First-principles data

[rev-vdW-DF2] amorphous SiO2 with a surface OH density of 4.1 nm⁻², band of the umbrella of CH3 bonded to N (2 modes per cell) at the reacting site after the step O-H* + O-Hf(C5H5)(NMe2)2* → (O)2Hf(C5H5)(NMe2)* + HNMe2 (earlier: HfCp(NMe2)3 binds at O-H and loses NMe2 as HNMe2), 1.5 nm² cell (remark: such values missed their lab check in r2SCAN+rVV10; one small patch, and a learned potential made the glass; the product may have lower forms): intensity-weighted harmonic frequency ΣI_iω_i/ΣI_i = 1411 cm^-1
[rev-vdW-DF2] clean β-Si3N4(0001) slab, band of the rock of CH3 bonded to C (mixed with the rock of CH3 bonded to N; rock of CH2 bonded to C and N; the highest in wavenumber of 4 such; 2 modes per cell) at the reacting site after the step Hf(NEtMe)4 → Hf(NEtMe)3* + NEtMe*, 1.5 nm² cell (remark: such values missed their lab check in r2SCAN+rVV10; the product may have lower forms): intensity-weighted harmonic frequency ΣI_iω_i/ΣI_i = 1184 cm^-1
[PBEsol] pristine Si(001)(2×1), band of the antisymmetric deformation of GeH3 bonded to Si (2 modes per cell) at the reacting site after the step GeH4(g) → GeH3* + H* (at the two atoms of one dimer (bare Si and bare Si)), 2.4 nm² cell (remark: the product may have lower forms): intensity-weighted harmonic frequency ΣI_iω_i/ΣI_i = 843 cm^-1
[HSE06 at r2SCAN's lattice] 4H-SiC, interstitial carbon neighboring interstitial carbon (C_i–C_i), 4H polytype, charge +2, Cs symmetry, local vibrational mode: the 2nd highest of 4: mode frequency (harmonic) = 1413 cm^-1
[RPBE at r2SCAN's lattice] HfO2 (Pca2_1), oxygen vacancy neighboring an interstitial hydrogen atom (V_O–H_i), charge +1, at a 3-fold site of O, C1 symmetry, local vibrational mode: the highest of 3 (remark: the H fills the vacancy): mode frequency (harmonic) = 1326 cm^-1